When cubic Ca₁₂Ag₆Ga (Im3̄, no. 204) is calculated with r2SCAN meta-GGA, the absorption cross section per particle volume (C_abs/V) for a small sphere immersed in water, 400 to 700 nm is 39 μm²/μm³ and the absorption cross section per particle volume (C_abs/V) for a small sphere immersed in water, 700 to 1350 nm is 6.7 μm²/μm³.
When tetragonal YSc₂Mg (P4mm, no. 99) is calculated with r2SCAN meta-GGA, the principal EFG component Vzz at the Y site is -2.49 ×10²¹ V/m², the quadrupole asymmetry parameter for yttrium is 0.00, the principal EFG component Vzz at the Mg site is -0.58 ×10²¹ V/m², the quadrupole asymmetry parameter for magnesium is 0.00, the magnitude of CQ(Mg) is 2.80 MHz and the highest-frequency Mg NQR line is 0.840 MHz.
We ran r2SCAN meta-GGA on monoclinic Ag₄AsSe₃ (Cc, no. 9) and found that its bare plasma frequency ωpl is 1.15 eV, its root-mean-square Fermi velocity is 2.70 ×10⁵ m/s, its bulk resistivity × electron mean free path is 104 ×10⁻¹⁶ Ω m², its minimum unscreened plasma frequency is 0.77 eV, its max. plasma freq. is 1.49 eV and its ρ0λ along the best axis is 68.7 ×10⁻¹⁶ Ω m².
When Mg2RhAu6 (C2/m) is calculated with r2SCAN meta-GGA, the absorptive part of the interband relative permittivity at 3 eV is 8.6 and the absorptive part of the interband relative permittivity at 5 eV is 5.5.
When monoclinic Ni₄Au₂Ge₇ (C2/m, no. 12) is calculated with r2SCAN meta-GGA, the formation energy per atom is -0.1 eV atom⁻¹.
When Y6RuRh5 (Cmmm) is calculated with r2SCAN meta-GGA, the absorptive part of the interband relative permittivity at 0.5 eV is 74, the absorptive part of the interband relative permittivity at 0.75 eV is 48, the absorptive part of the interband relative permittivity at 1 eV is 33, the absorptive part of the interband relative permittivity at 1.25 eV is 19, the absorptive part of the interband relative permittivity at 1.5 eV is 14 and the absorptive part of the interband relative permittivity at 2 eV is 9.3.
When tetragonal VF₄ (vanadium(IV) fluoride) (I4/mmm, no. 139) is calculated with r2SCAN+U+rVV10, the mean Bader charge on vanadium atoms is 2.46 e and the mean Bader charge on fluorine atoms is -0.61 e.
We ran r2SCAN+U on monoclinic TlCeBr₄ (C2/c, no. 15) and found that its depth of the opposite-spin VBM below the overall VBM is 0.72 eV and its opposite-spin conduction band edge above the CBM is 0.87 eV.
When monoclinic CsKHfS₃ (C2/c, no. 15) is calculated with r2SCAN+rVV10 shifted to the HSE06 gap, the refractive index at 589 nm nearly normal to the bc plane is 2.05, the real part of the refractive index for E ∥ b at 589 nm is 2.19 and the refractive index at 7° from [001] at a wavelength of 589 nm is 2.25.
We ran r2SCAN+U on orthorhombic FrZnNiF₆ (Imma, no. 74) and found that its separation of the two highest valence bands in the VBM spin channel is 0.00 eV.
When tetragonal BaCuAgAs₂ (I4̄m2, no. 119) is calculated with r2SCAN meta-GGA, the ρ_calc is 6.93 g/cm^3.
We ran r2SCAN meta-GGA on monoclinic ZrCu₃Zn₉ (C2/m, no. 12) and found that its 4d-projected local density of states at the Fermi level per eV per zirconium atom is 1.18, its 3d-projected local density of states at the Fermi level per eV per copper atom is 0.086 and its 3d-projected local density of states at the Fermi level per eV per zinc atom is 0.008.
When monoclinic Mn₃Te₄ (C2/m, no. 12) is calculated with r2SCAN meta-GGA, the Fermi-level density of states is 0.40 per eV per atom.
We ran r2SCAN meta-GGA on monoclinic TaCrSi₄ (C2/m, no. 12) and found that its absorptive part of the interband relative permittivity at 3 eV is 18 and its absorptive part of the interband relative permittivity at 5 eV is 27.
When monoclinic Sr₂MnNpS₆ (P2₁/c, no. 14) is calculated with r2SCAN meta-GGA, the net magnetization is 0.30 T and the spin polarization at the Fermi level is 100 %.
When orthorhombic LaNiSi₂ (Cmcm, no. 63) is calculated with r2SCAN meta-GGA, the absorption cross section per particle volume (C_abs/V) for a small sphere immersed in water, 400 to 700 nm is 16 μm²/μm³ and the absorption cross section per particle volume (C_abs/V) for a small sphere immersed in water, 700 to 1350 nm is 6.8 μm²/μm³.
We ran HSE06 hybrid DFT on trigonal BaCN₂ (barium carbodiimide) (P3₁21, no. 152) and found that its calculated E_gap is 4.2 eV.
We ran r2SCAN meta-GGA on cubic YPd₂Ag (Fm3̄m, no. 225) and found that its Fermi-level density of states is 0.51 per eV per atom.
We ran r2SCAN meta-GGA on tetragonal SrMn₂C₂ (I4/mmm, no. 139) and found that its second-order elastic constant C11 is 275 GPa, its second-order elastic constant C12 is 88.3 GPa, its second-order elastic constant C13 is 46.2 GPa, its second-order elastic constant C33 is 197 GPa, its second-order elastic constant C44 is 30.5 GPa and its second-order elastic constant C66 is 139 GPa.
We ran r2SCAN+U on monoclinic BaMn₂Ru₄O₁₁ (C2/c, no. 15) and found that its second-order elastic constant C11 is 286 GPa, its second-order elastic constant C12 is 141 GPa, its second-order elastic constant C13 is 120 GPa, its second-order elastic constant C22 is 276 GPa, its second-order elastic constant C23 is 105 GPa and its second-order elastic constant C33 is 202 GPa.
When orthorhombic Co₂O₃F (Cmcm, no. 63) is calculated with r2SCAN+U, the average atomic basin volume of cobalt from Bader analysis is 7.0 Å^3, the average atomic basin volume of oxygen from Bader analysis is 10.3 Å^3 and the average atomic basin volume of fluorine from Bader analysis is 10.0 Å^3.
We ran r2SCAN meta-GGA on orthorhombic Ti₂Ta₂VB₆ (Cmmm, no. 65) and found that its Re εr at 633 nm wavelength is 1.6 and its imaginary relative permittivity (2nk) at 633 nm is 19.
We ran r2SCAN meta-GGA on monoclinic Hf₃Mn₂Si₄ (C2/m, no. 12) and found that its Fermi-level density of states is 0.49 per eV per atom.
We ran r2SCAN meta-GGA on orthorhombic La₃Tl₅ (Cmcm, no. 63) and found that its 5d orbital population per La atom (occupied states) is 2.1, its band center ε_5d − EF of occupied La states is -1.75 eV, its 4f orbital population per La atom (occupied states) is 0.1, its band center ε_4f − EF of occupied La states is -1.14 eV, its 6s orbital population per Tl atom (occupied states) is 1.3 and its band center ε_6s − EF of occupied Tl states is -6.33 eV.
We ran r2SCAN meta-GGA on tetragonal Y₂RuSnC (P4/mmm, no. 123) and found that its position of the reflectivity dip is 570 nm and its R at the reflectance dip is 49 %.
When monoclinic ZrMo₂Mn₉ (Cm, no. 8) is calculated with r2SCAN meta-GGA, the formation energy per atom is 0.1 eV atom⁻¹.
We ran r2SCAN+U on CaMnSiO4 (Cmcm) and found that its second-order elastic constant C44 is 35.7 GPa, its second-order elastic constant C55 is 51.1 GPa and its second-order elastic constant C66 is 21.2 GPa.
We ran r2SCAN meta-GGA on Ti3WGa2 (P4/mmm) and found that its average atomic basin volume of titanium from Bader analysis is 11.1 Å^3, its average atomic basin volume of tungsten from Bader analysis is 22.0 Å^3 and its average atomic basin volume of gallium from Bader analysis is 19.7 Å^3.
We ran r2SCAN meta-GGA on rhombohedral Ba₂Au₁₅In₂ (R3̄m, no. 166) and found that its principal EFG component Vzz at the Ba site is 6.14 ×10²¹ V/m², its quadrupole asymmetry parameter for barium is 0.00, its magnitude of CQ(Ba) is 35.0 MHz, its highest-frequency Ba NQR line is 17.5 MHz, its principal EFG component Vzz at the In site is -10.6 ×10²¹ V/m² and its quadrupole asymmetry parameter for indium is 0.00.
When NiSn2 (P-1) is calculated with r2SCAN meta-GGA, the (ρλ)_max (worst transport axis) is 16.1 ×10⁻¹⁶ Ω m².
When rhombohedral Bi₃O₃(AsO₄) (R3m, no. 160) is calculated with r2SCAN meta-GGA, the magnitude of CQ(As) is 4.21 MHz and the highest-frequency As NQR line is 2.11 MHz.
When tetragonal Y₅Ir₂Au (I4/mcm, no. 140) is calculated with r2SCAN meta-GGA, the bandwidth of hyperbolic dispersion is 0.00 eV and the ⟨ε2^inter⟩ (800–2500 nm) is 42.